Compound & Space group & Functional & Elastic constant C$_{13}$ [GPa] & Elastic constant C$_{33}$ [GPa] & Elastic constant C$_{44}$ [GPa] & Drude ħω_p (rms average over x, y and z) [eV] & Basal-plane Drude plasma energy ħω_p [eV] & ω$_p$ ∥ c [eV] \\
\hline
intermetallic Ir$_3$Cu & #123 & DFT-PBEsol & 229.8 & 386.2 & 192.2 & 7.022 & 7.344 & 6.329 \\